DFT results

When Gd1 Pt2 Sb2 Y1 (No. 160) is calculated with PBEsol, the net magnetization is 1.17 μ_B/atom. We ran PET-OMat-S (machine-learned potential) on Ca2 Cl1 Sb1 (No. 156) and found that its lowest q = 0 optical phonon frequency ν_opt (minus sign if imaginary) is 62.04 cm^-1.